Simulation summary

Li₂Cu₂HfTe₄ in C2/m by HSE06 hybrid DFT -> computed SOC-corrected band gap 0.00 eV
LaMg₂SnN in P4/mmm by HSE06 hybrid DFT -> computed SOC-corrected band gap 0.00 eV